Simulation summary

DFT (r2SCAN) run on non-crystalline InGaZnO4 formed by cooling at 3 kelvin per picosecond, In atom (bonded to 5 O; to 4 O without the defect; 2.88 Å from the defect) at interstitial H (charge -1; as H on metal; nearest metals In at 1.8 Å, Ga at 2.7 Å, Zn at 2.9 Å, Ga at 2.9 Å and In at 2.9 Å) (remark: not checked against measurements; a learned potential made the glass; usually not the lowest form at this charge; includes a lasting rearrangement of the glass; without the cell's charged background, about 0.2 eV higher per unit of positive charge; with the core hole its sign may differ) finished: initial-state In 1s binding-energy shift (relative to its element's mean in the defect-free film) = 0.14 eV, initial-state In 1s binding-energy shift (relative to the same atom without the defect) = -0.29 eV